formula, symmetry, system, functional, remark, result, measured
FrInO₂, "I4̄2d, No. 122", -2% [100] uniaxial strain, SCAN+rVV10, -, energy relative to the unstrained structure 1.941 meV atom⁻¹; uniaxial stress σ (positive in tension) -1.284 GPa, -
Ba₂Sb₂O₅, "P2₁/c, No. 14", -, r2SCAN, doubtful, reciprocal of the direction-averaged inverse hole effective mass 1.335 mₑ, -
NiC₂N₂SeS, "Cm, No. 8", -1.5% [010] uniaxial strain, HISS, -, calculated bandgap energy 2.9 eV, -
Na2HfZr3N6, Cm, -, SOGGA, -, direction-averaged optical dielectric constant 8.125; orientationally averaged refractive index in the long-wavelength limit 2.850, -
Ti₂AlC, "R3m, No. 160", -, SCAN, -, V/N 14 Å^3/atom, -
Zr6CN5, P-31m, on the lattice of Nb6CN5, HSE06, -, DOS near EF (about ±0.4 eV) 0.221 states/eV per atom, -
ScCuIn, "P6₃/mmc, No. 194", -, PBEsol, -, DOS near EF (about ±0.2 eV) 0.718 states/eV per atom; shear modulus (VRH average) 44.62 GPa; isotropic Young's modulus in the Voigt–Reuss–Hill (VRH) scheme 114.9 GPa; elastic constant C11 172.8 GPa; elastic constant C12 82.13 GPa; elastic constant C13 59.12 GPa, -
Na₄AuCl₃, "Pm3̄m, No. 221", -, LDA, -, calculated bandgap energy 3.3 eV, -
YVO₄ (yttrium orthovanadate), "I4₁/amd, No. 141", -, PBEsol, -, direction-averaged optical dielectric constant 4.302; orientationally averaged refractive index in the long-wavelength limit 2.074; birefringence (ne − no) 0.209, "refractive index = 2.1 (tetragonal, single crystal, average index), size of the birefringence = 0.23 (tetragonal, single crystal, at 589 nm)"
Ga3B4As7, R3m, -, TASK, -, electron band mass 0.22 mₑ, -
Hf4AsC2S, P-6m2, -, PBEsol, -, DOS near EF (about ±0.2 eV) 0.330 states/eV per atom; shear modulus (VRH average) 123.2 GPa; isotropic Young's modulus in the Voigt–Reuss–Hill (VRH) scheme 302.4 GPa; elastic constant C11 311.2 GPa; elastic constant C12 98.77 GPa; elastic constant C13 128.8 GPa, -
Sr₂H₃Br, "P3̄m1, No. 164", -, r2SCAN, -, static dielectric constant ε0 11, -
NbWSSe₃, "P3m1, No. 156", -, HSE06+D3(BJ), -, DOS near EF (about ±0.2 eV) 0.336 states/eV per atom; shear modulus (VRH average) 44.73 GPa; isotropic Young's modulus in the Voigt–Reuss–Hill (VRH) scheme 109.9 GPa; elastic constant C11 208.3 GPa; elastic constant C12 55.11 GPa; elastic constant C13 13.65 GPa, -
ordered Mg₀.₂₅Cd₀.₂₅Zn₀.₅Se, "Amm2, No. 38", -, PBEsol, -, electron band mass 0.10 mₑ, -
In₃NPSb, "P3m1, No. 156", -, PET-MAD-S 1.6 (machine-learned potential), -, elastic constant C44 21.95 GPa; Poisson's ratio (Hill) 0.342; longitudinal wave velocity of the polycrystalline aggregate 4.023 km s⁻¹; polycrystalline shear wave velocity 1.973 km s⁻¹; θD from the mean sound velocity 226.7 K, -
CaHg₂, "Imma, No. 74", -, HSE06, doubtful, softest optical mode frequency at q = 0 (negative if unstable) 11.78 cm⁻¹, -
NiGe (nickel germanide), "Pmmn, No. 59", -, HSE06, -, DOS near EF (about ±0.2 eV) 0.209 states/eV per atom; ⟨vF⟩ 6.180 10⁵ m/s, -
Pd₃RuSi₈, "Pm3̄m, No. 221", -, r2SCAN, -, V/N 15 Å^3/atom, -
NbCoNiAl, "F4̄3m, No. 216", pressurized to 1.5 GPa, HSE06, -, calculated bandgap energy 0.0 eV, -
BaSr2MgAg2, I4mm, -, PBEsol, -, enthalpy of formation -0.2 eV per atom, -
ordered CdSn₀.₅Si₀.₅Bi₂, "I4̄2m, No. 121", -, PBEsol+D3(BJ), -, DOS near EF (about ±0.2 eV) 0.291 states/eV per atom, -
ZrGa₂Al, "P4/mmm, No. 123", -, PET-MAD-S 1.6 (machine-learned potential), -, enthalpy of formation -0.5 eV per atom, -
HfTeH₂, "R3m, No. 160", -, HSE06, -, calculated bandgap energy 0.8 eV, -
Sr5Mg3Ge4, P-43m, -, PBEsol, -, electron band mass 0.11 mₑ, -